Computed values

| compound | space group | system | theory | remark | specific surface energy [J m-2] |
|---|---|---|---|---|---|
| AlCoTi | Cmcm | (001) surface plane, d_slab = 4.0 Å | SevenNet-0 (machine-learned potential) | - | 1.91 |
| Bi2ZnO4 | C2/m | (010) surface plane, d_slab = 5.1 Å | DFT-HSE06 | - | 0.65 |
| NaAuSe2 | P21/c | (100) surface, 13.6 Å film | DFT-HSE06 | - | 0.25 |
| SnLiRbF6 | P312 | (11-20) surface plane, d_slab = 10.8 Å | SOGGA | doubtful: it includes the strain energy of another functional's geometry | 0.69 |
| Os2B3 | P63/mmc | (10-10) surface plane, d_slab = 7.6 Å | DFT-HSE06 | doubtful: it includes the strain energy of another functional's geometry | 2.92 |
| ScHfZn2 | P4/mmm | (110) surface, 4.6 Å film | DFT-HSE06 | doubtful: it includes the strain energy of another functional's geometry | 1.70 |
| L12-ordered Cu3Ag | - | (111) surface plane, d_slab = 6.4 Å | DFT-PBEsol | - | 1.42 |
| MgZn2O3 | P-3m1 | (10-10) surface, 10.4 Å film | HSE12s | doubtful: it includes the strain energy of another functional's geometry | 2.57 |
| Al5NiSc3 | P-62m | (10-10) surface plane, d_slab = 17.3 Å | DFT-HSE06 | doubtful: it includes the strain energy of another functional's geometry | 1.65 |
| Ga3Ag3Mg | R-3m | (10-11) surface plane, d_slab = 12.6 Å | DFT-PBEsol | - | 0.67 |
| ordered InAs0.25Sb0.75 | C2/m | (010) surface plane, d_slab = 6.2 Å | DFT-HSE06 | doubtful: it includes the strain energy of another functional's geometry | 0.50 |
| MgC2 | P42/mnm | (100) surface, 3.9 Å film | PET-OMAD-S (machine-learned potential) | - | 1.12 |
| SrGa2Al | Pnma | (001) surface, 5.7 Å film | DFT-HSE06 | doubtful: it includes the strain energy of another functional's geometry | 0.82 |
| ZrRuAl | P-62m | (10-10) surface, 8.4 Å film | r2SCAN+SOC | doubtful: it includes the strain energy of another functional's geometry | 1.83 |
| MgMnBi2S4Cl2 | C2/m | (010) surface, 7.7 Å film | DFT-HSE06 | not the ground state | 0.35 |
| InCuCoNb | F-43m | (110) surface plane, d_slab = 10.8 Å | MACE-MPA-0 (machine-learned potential) | doubtful: this method may have relaxed the cell to another structure than the given one | 1.36 |